Simulation summary

1. Si$_{2}$GeN$_{4}$ (P1), +1% uniaxial strain along [010]: PBEsol (remark: without LO-TO splitting) maximum zone-center phonon frequency (no LO-TO splitting) 998 cm-1